compound; space group; case; theory; remark; result; expt.
Ge₂Si; C2/m; +1% (001) biaxial strain, out-of-plane dimension fixed; PET-MAD-S 1.6 (machine-learned potential); -; "strain energy per atom 2.313 meV atom⁻¹; average of the two in-plane principal stresses (tension taken as positive) 1.646 GPa"; -
La2CoNiSe6; R-3; -; GGA-PBE; -; magnetization M 0.09 Bohr magnetons per atom; -
InGa₂AlO₆; Cm; -1% isotropic strain within the (010) plane; GGA-PBE; -; atomic volume 11.5 Å3/atom; -
Ni₂Ge (dinickel germanide); P6₃/mmc; with the lattice vectors of Ni₂In; rev-vdW-DF2; -; "near-Fermi-level density of states (DOS, window half-width ≈ 0.2 eV) 0.804 states/eV per atom; largest single-site spin moment (m_max) 0.000 μ_B"; -
ordered AlTe₀.₅Se₀.₅; R3m; -; PET-OMat-S+D3(BJ) (machine-learned potential); without LO-TO splitting; top zone-centre optical mode 443 cm⁻¹; -
TaTi₃Si₄; Pmmm; pressure: 3 GPa; LAK; -; near-Fermi-level density of states (DOS, window half-width ≈ 0.2 eV) 0.514 states/eV per atom; -
cotunnite-type TiO2; Pnma; -; GGA-PBEsol; -; computed direct band gap 1.810 eV; TiO2 (anatase, I41/amd): smallest direct gap 3.5 eV
CoNi₃Si₄; R3; -0.5% isotropic strain within the (0001) plane; GGA-PBEsol; -; atomic volume 10.9 Å3/atom; -
WNBr; -; sheet; RPBE; doubtful; WF 5.34 eV; -
chalcopyrite-type zinc germanium diphosphide; -; -3% isotropic strain within the (001) plane; AM05; -; hole effective mass mh* harmonically averaged over directions 0.200 m₀; unstrained ZnGeP2 (I-42d): hole mass 0.5 m_e (260 to 430 K, transport)
HfVO₄; Cmmm; +3% (001) biaxial strain, out-of-plane dimension fixed; AM05; -; computed VBM–CBM gap 0.00 eV; -
Na₂CoSnO₄; C2/m; -; r²SCAN; doubtful; effective mass of electrons 0.54 m₀; -